First-principles data

At the PBEsol on rescaled r²SCAN geometries level, cleavage through a sheet of Ge on Si sites in the (111) plane of Si (space group Fd-3m, No. 227) (7.8 Ge per nm² or 1 per primitive cell of the plane, neutral cell, cut between atomic planes 2.36 Å apart) (remark: not checked against measurements) shows a change in relaxed work of separation per Ge atom (bulk-to-surface segregation energy, negative if embrittling) of -0.17 eV, a relative change in relaxed cleavage energy compared with the pristine crystal of -6.6 % and a relaxed cleavage energy (sum over both faces) of 3.04 J m⁻².

At the r²SCAN+rVV10 on r²SCAN geometries level, cleavage through a sheet of Ge on Mo sites in the (100) plane of Mo (space group Im-3m, No. 229) (2.52 Ge per nm² or 1 per 4 primitive cells of the plane, neutral cell, cut between atomic planes 1.58 Å apart) (remark: the same calculation in r2SCAN missed its lab check; r2SCAN probably overstates the clean faces' magnetism) shows a change in relaxed work of separation per Ge atom (bulk-to-surface segregation energy, negative if embrittling) of -2.02 eV and a relative change in relaxed cleavage energy compared with the pristine crystal of -10.9 %.